First-principles data

[HSE06] cubic NaBaHgSb (F-43m, cubic), neutral mercury-site vacancy (VHg), supercell of 32 atoms: calculated widest DOS gap near the Fermi level E_F = 1.295 eV, calculated occupied-unoccupied gap = 1.295 eV
[HSE06] monoclinic GeSi5 (C2, monoclinic), neutral germanium on the silicon site (GeSi) (site 1 of 6), supercell of 48 atoms: calculated widest DOS gap near the Fermi level E_F = 1.066 eV, calculated occupied-unoccupied gap = 1.066 eV
[B1WC] RbLi2BiCl6 (R-3): calculated widest DOS gap near the Fermi level E_F = 4.855 eV, calculated occupied-unoccupied gap = 4.855 eV
[r²SCAN] tetragonal Rb2TeBr4I2 (I4/m, tetragonal), neutral iodine-site vacancy (VI), supercell of 36 atoms: calculated widest DOS gap near the Fermi level E_F = 0.855 eV, calculated occupied-unoccupied gap = 0.855 eV
[B1WC] ilmenite-type ZnSiO3 (R-3), Se substituting for Zn, 1 in 8: calculated widest DOS gap near the Fermi level E_F = 3.371 eV, calculated occupied-unoccupied gap = 3.371 eV
[HSE06] orthorhombic Sr2HfTe4 (Pbam, orthorhombic), neutral tellurium-site vacancy (VTe) (5-fold site), supercell of 28 atoms: calculated widest DOS gap near the Fermi level E_F = 0.921 eV, calculated occupied-unoccupied gap = 0.000 eV, total magnetization of the cell = 1.995 μ_B, highest spin moment of any atom = 0.280 μ_B
[RS-DDH] α-divanadium pentoxide, bromine-for-oxygen substitution (Br(O)) (1-fold site), 1 of 20 replaced: calculated widest DOS gap near the Fermi level E_F = 1.507 eV, calculated occupied-unoccupied gap = 1.294 eV, total magnetization of the cell = 1 μ_B, highest spin moment of any atom = 0.648 μ_B; vs observed: undoped V2O5 (Pmmn): band gap 2.2 eV (indirect)
[PBE0] tetragonal YGe2NbO8 (I-4m2, tetragonal), bismuth-for-germanium substitution (BiGe) (site 1 of 2), 1 of 6 replaced (remark: doubtful: the k-mesh, or the interpolation on it, may be too coarse): calculated widest DOS gap near the Fermi level E_F = 1.045 eV, total magnetization of the cell = 0.500 μ_B, highest spin moment of any atom = 0.080 μ_B
[HSE06] ordered MoSe1.5Te0.5, arsenic-for-selenium substitution (AsSe) (site 2 of 3) in a sheet, 1 of 18 replaced: calculated widest DOS gap near the Fermi level E_F = 1.583 eV, calculated occupied-unoccupied gap = 0.000 eV
[r2SCAN+D3(BJ)-ATM] monoclinic AlAsSe3 (C2/m, monoclinic), tellurium-for-selenium substitution (TeSe) (next to 2 Al and 1 As), 1 of 18 replaced: calculated widest DOS gap near the Fermi level E_F = 0.843 eV, calculated occupied-unoccupied gap = 0.843 eV
[HISS] 2H-YCuO2, titanium-for-yttrium substitution (TiY), 1 of 8 replaced (remark: doubtful): calculated widest DOS gap near the Fermi level E_F = 3.812 eV; vs observed: undoped YCuO2 (phase not stated): optical gap 3.5 eV
[HSE06] Ga4P3As (Cmc21), Si substituting for As, 1 in 4: calculated widest DOS gap near the Fermi level E_F = 1.618 eV, calculated occupied-unoccupied gap = 0.000 eV; vs observed: GaP0.75As0.25 (alloy, F-43m): band gap 2.12 eV (300 K, indirect, single-crystal epitaxial film, optical measurement)
[r²SCAN] cubic potassium metatantalate, neutral oxygen self-interstitial (O(i)), supercell of 40 atoms: calculated widest DOS gap near the Fermi level E_F = 2.200 eV, calculated occupied-unoccupied gap = 2.200 eV; vs observed: undoped KTaO3 (perovskite, Pm-3m): band gap 3.5 eV
[HSE06] Ba2HoTaO6 (I4/m), F substituting for O (6-fold site), 16.7% F (remark: doubtful): calculated widest DOS gap near the Fermi level E_F = 5.109 eV, total magnetization of the cell = 3.667 μ_B, highest spin moment of any atom = 3.883 μ_B
[PBEsol] cubic ordered Sc0.75In0.25N (Pm-3m, cubic), carbon-for-nitrogen substitution (CN) (next to 6 Sc), 6.25% C doping (remark: doubtful: the moment doesn't fit the electron count, so bands are partly filled on this k-mesh): calculated widest DOS gap near the Fermi level E_F = 0.354 eV, calculated occupied-unoccupied gap = 0.000 eV
[r2SCAN+rVV10] rhombohedral ordered Mg0.5Hg0.5S (R-3m, rhombohedral), neutral magnesium on the mercury site (MgHg), supercell of 28 atoms: calculated widest DOS gap near the Fermi level E_F = 1.822 eV, calculated occupied-unoccupied gap = 1.822 eV
[BLYP+D3] cubic Rb2LiAlH6 (Fm-3m, cubic), cesium-for-rubidium substitution (CsRb), 1 of 8 replaced: calculated widest DOS gap near the Fermi level E_F = 2.606 eV, calculated occupied-unoccupied gap = 2.606 eV
[PBEsol] ScGeBiTe4, antimony-for-tellurium substitution (SbTe) (next to 3 Bi) in a sheet, 1 of 16 replaced: calculated widest DOS gap near the Fermi level E_F = 0.941 eV, calculated occupied-unoccupied gap = 0.000 eV
[HSE06] orthorhombic YSc2N3 (Cmcm, orthorhombic), carbon-for-nitrogen substitution (CN) (next to 4 Sc and 1 Y), 1 of 18 replaced: calculated widest DOS gap near the Fermi level E_F = 1.265 eV, calculated occupied-unoccupied gap = 0.000 eV
[r2SCAN+rVV10] orthorhombic BaNiO2 (Cmcm, orthorhombic): calculated widest DOS gap near the Fermi level E_F = 0.785 eV, calculated occupied-unoccupied gap = 0.785 eV
[r²SCAN] Ga2AlAs3 (P31m), Cd substituting for Ga (site 1 of 2), 1 in 12: calculated widest DOS gap near the Fermi level E_F = 1.034 eV, calculated occupied-unoccupied gap = 0.000 eV
[HSE06] monoclinic ordered In0.75Al0.25N (Pm, monoclinic), titanium-for-aluminum substitution (TiAl) (site 1 of 2), 1 of 4 replaced (remark: doubtful: the k-mesh, or the interpolation on it, may be too coarse): calculated widest DOS gap near the Fermi level E_F = 1.131 eV, calculated occupied-unoccupied gap = 0.000 eV
[GW (G0W0 from r2SCAN)] monoclinic Hf3N2O3 (Cm, monoclinic), phosphorus-for-nitrogen substitution (PN) (site 1 of 4), 1 of 8 replaced: calculated widest DOS gap near the Fermi level E_F = 3.747 eV, calculated occupied-unoccupied gap = 3.747 eV
[HSE06] scandium oxide bromide (ScOBr), ultrathin sheet: calculated widest DOS gap near the Fermi level E_F = 4.855 eV, calculated occupied-unoccupied gap = 4.855 eV